Q: What does PBEsol give for an In3As2Sb(11-20) slab [#156] (film 6.6 angstroms in thickness)?
A: The ionization potential (IP) is 4.82 eV.